Calculated properties

According to ωB97X-D3(BJ), the transition state of the gas-phase ligand exchange TiI4 + Al(N(CH3)2)3 → Ti(N(CH3)2)I3 + Al(N(CH3)2)2I (on the singlet surface) has an absolute value of the imaginary frequency of 64 cm⁻¹ and a q_Hirshfeld (first reactant fragment) of 0.18 e.
At the ωB97X-D3(BJ) level, the oxidative addition (OA) saddle point of the gas-phase reaction Ru(CO)4 + SiH2Cl2 → Ru(SiH2Cl)Cl(CO)4 (on the singlet surface) shows an absolute value of the imaginary frequency of 134 cm⁻¹ and a q_Hirshfeld (first reactant fragment) of 0.21 e.
At the ωB97X-D3(BJ) level, the transition state of the gas-phase ligand exchange Hf(N(CH3)2)4 + BH3 → HfH(N(CH3)2)3 + BH2N(CH3)2 (step 2 of 2 on the singlet surface) shows an absolute value of the imaginary frequency of 75 cm⁻¹, a hafnium–boron interatomic distance for the additional bond joining the reactants of 2.56 angstrom, a Mayer bond order of the additional Hf–B bond between the two reactants of 0.37, a hafnium–hydrogen interatomic distance for the additional bond joining the reactants of 2.09 angstrom, a Mayer bond order of the additional Hf–H bond between the two reactants of 0.31 and a q_Hirshfeld (first reactant fragment) of 0.21 e.
According to ωB97X-D3(BJ), the TS of the addition reaction WO2Cl2(g) + Si2H6(g) → W(SiH3O)2Cl2(g) (on the singlet surface) (remark: spin-contaminated) has an absolute value of the imaginary frequency of 442 cm⁻¹, a q_Hirshfeld (first reactant fragment) of -0.03 e and a magnitude of the net spin population on the first reactant's atoms of 0.54.